Computed values

| Crystal | System | Theory | Remark | log10 kf(200 °C) in s⁻¹ | log10 kf(300 °C) in s⁻¹ | log10 kf(400 °C) in s⁻¹ |
|---|---|---|---|---|---|---|
| SiH3CH3* dissociation into SiH2CH3* and H* on Si-terminated NbSi2(10-12) with 5.2 preadsorbed I atoms per nm² | 1.53 nm² surface supercell | harmonic transition-state theory on RPBE//rev-vdW-DF2 | the surface itself rearranges; an adsorbed state may be short-lived; the layer rearranges into a higher form than its reference, and a lower one may exist; the reactant is unbound in this method, so this means little | 8.9 | 9.3 | 9.5 |